DFT results

- perovskite cell of 8 SrTiO3 units with co-substitution of 2 Sr by La and 2 Ti by Ga, one quasi-random cell, stress-free: HSE06 on r2SCAN+rVV10 geometries (remark: not checked against measurements) energy relative to 0.75 perovskite SrTiO3 + 0.25 perovskite LaGaO3 13.1 meV per formula unit